Simulation summary

* MgPtAgGa (space group F-43m), (110) surface, 8.9 Å film: DFT-HSE06 WF 4.40 eV
* Bi2In6Au (100) surface (space group P2/m, no. 10), 13.4-Å-thick slab: MS1 WF 4.09 eV